Simulation summary

formula, symmetry, system, functional, remark, result
1T-tin disulfide, -, "2D form, 3L", PBE+D3(BJ), -, hole effective mass mh* harmonically averaged over directions 1.969 m_e
Al2As5In3, "Cm, No. 8", "neutral native aluminum interstitial (Al_i), 30-atom supercell, referenced to the pure elements", MACE-MPA-0 (machine-learned potential), -, defect formation enthalpy ΔHf 1.9 eV
cubic boron arsenide, "F-43m, No. 216", -, PBEsol, -, formation energy 0.0 eV atom⁻¹
Ge2Se3Sn2Te, "Pm, No. 6", "2D form, layer number N = 1", PBEsol, doubtful, ionization potential 4.3 eV
AlInO3(11-20) surface, "R3c, No. 161", 10.3 Å thick layer, LDA, -, ionization potential 7.0 eV
AlGaInN3(001) surface, "P21, No. 4", 9.8 Å thick layer, PBE+D3, doubtful: it includes the strain energy of another functional's geometry, γ_surf 2.3 J m-2
CsCl-type CsI, Pm-3m, "(110) surface, 6.6 Å film", PBE+rVV10L, doubtful: it includes the strain energy of another functional's geometry, γ_surf 0.2 J m-2
mercury selenide (HgSe), "P3221, No. 154", "(10-10) surface plane, 12.4 Å thick layer", PBEsol, -, CBM depth below vacuum 4.5 eV
delafossite CuInO2, R-3m, "neutral Cu-on-In antisite, under -2% of biaxial strain in the (0001) plane, 28-atom cell, from the pure elements", PET-OMat-S (machine-learned potential), -, defect formation enthalpy ΔHf 2.7 eV
AgTi3(0001) surface, "P63/mmc, No. 194", 7.2 Å thick layer, LDA, -, electronic DOS in a window of about ±0.2 eV centered on the Fermi energy 1.869 states/eV per atom
B2C4Li, "Amm2, No. 38", "neutral vacant carbon site (Va_C) (site 1 of 3), 28-atom supercell", PBEsol, -, "avg. 1NN radial relaxation around the defect (+ outward, − inward) 0.392 Å; max. displacement of host atoms 0.438 Å"
Al2BiO6Sc, "R3, No. 146", -, PBE, -, formation energy -2.6 eV atom⁻¹